| Crystal | Space group | Case | Theory | E (small strain) [GPa] |
|---|---|---|---|---|
| ZrO₂ | Pca2₁ | polar orthorhombic structure with a > c > b, pulled along [001], all other stress components relaxed to zero | DFT (r2SCAN) | 328 |